DFT results

According to DFT-PBEsol, Bi3 Cs2 Pd3 (space group P-6m2, no. 187) has a density of 7.50 g/cm³ and a states at Fermi level of 0.48 per eV per atom.
At the DFT (r2SCAN) level, LiScF4 (space group I41/a) shows a bulk modulus of 101 GPa.